rhombohedral GaCrO3 (R-3, no. 148); r2SCAN+U; ΔEf: -2.26 eV/atom
tetragonal ZnIn2SnP4 (I-42m, no. 121); HSE06+D3; ΔEf: -0.26 eV/atom
trigonal BiInTe (P-3m1, no. 164); HSE06; ΔEf: -0.28 eV/atom
monoclinic MgBe2Se3 (Cc, no. 9); HSE06; ΔEf: -1.05 eV/atom
AuBi2 (Pa-3); r2SCAN; ΔEf: -0.01 eV/atom
tetragonal Sc5BS4 (I4/m, no. 87); r2SCAN; ΔEf: -1.87 eV/atom
HfMnB3 (Cmcm); r2SCAN; ΔEf: -0.75 eV/atom
trigonal Ca7Ag16InTe16 (P-3m1, no. 164); HSEsol; ΔEf: -0.75 eV/atom
orthorhombic nickel tellurite (NiTeO3) (Pnma, no. 62); r2SCAN+U; ΔEf: -1.18 eV/atom
tetragonal HgSnBi2 (I-42d, no. 122); r2SCAN+rVV10; ΔEf: 0.14 eV/atom
tetragonal Sr5Ag2O8 (I4/mmm, no. 139); r2SCAN; ΔEf: -2.12 eV/atom
trigonal Ba8Ta7O24 (P-3m1, no. 164); r2SCAN; ΔEf: -3.25 eV/atom
Y12In11SbS36 (Pm); HSE06+D3; ΔEf: -1.45 eV/atom
cubic Zn3BeTe4 (P-43m, no. 215); r2SCAN; ΔEf: -0.53 eV/atom
trigonal Sc2Rh3Sn (P-3m1, no. 164); r2SCAN+rVV10; ΔEf: -0.98 eV/atom
kesterite Ag2ZnSiS4; r2SCAN; ΔEf: -0.61 eV/atom
tetragonal Cu3SiSe4 (I-42m, no. 121); r2SCAN+rVV10; ΔEf: -0.35 eV/atom
RbNa8Hg4 (I4/mmm); r2SCAN+rVV10; ΔEf: -0.14 eV/atom
monoclinic NbNi2Se3 (P21/m, no. 11); PBEsol; ΔEf: -0.59 eV/atom
Y3Hf5N8 (R-3m); r2SCAN; ΔEf: -1.96 eV/atom
ZrW7Si16O48 (C2); r2SCAN+U; ΔEf: -2.74 eV/atom
rhombohedral YGa3S6 (R-3, no. 148); r2SCAN; ΔEf: -1.07 eV/atom
tetragonal Cs2GeI4 (I4/mmm, no. 139); HSE06+D3; ΔEf: -1.15 eV/atom
hexagonal Ti6ZnGa (P-6m2, no. 187); r2SCAN; ΔEf: -0.22 eV/atom